Formula, Space group, Case, Theory, Remark, Static dielectric constant κ
Al4PAs3, Pmm2, -, PBEsol, doubtful, 11
Pb3Zr2HfO9, P3m1, -, PBEsol, -, 48
LiLuC2O6, R-3, -, r2SCAN, -, 11
Rb2SrSnS4, I-42m, -, r2SCAN, -, 8
BaMgTiSe4, P4/nbm, -, r2SCAN, -, 8
BiO2, C2/c, +3% uniaxial strain parallel to [001], r2SCAN, -, 24
CaHfSi2O7, C2, -, PBEsol, -, 12
Li5GaO4, P2/m, -, PBEsol, -, 15
Cd2Mg3ZnO6, P1, -, PBEsol, doubtful, 8
NaLiIn2Te4, I-4, -, r²SCAN+D3(BJ), -, 9
Sn5Pb3O12, P1, -, r2SCAN, doubtful, 22
K3H2F, Immm, under an applied pressure of 3 GPa, SG4, -, 6
ilmenite CdSnO3, R-3, biaxially strained by +1.2% in the (10-10) plane, r2SCAN, -, 12
antifluorite Li2Te, -, biaxially strained by -1% in the (001) plane, r²SCAN+D3(BJ), -, 8
CaGa2Se4, I422, -, PBEsol, -, 15
LiSbF6, Fm-3m, -, PBEsol, -, 5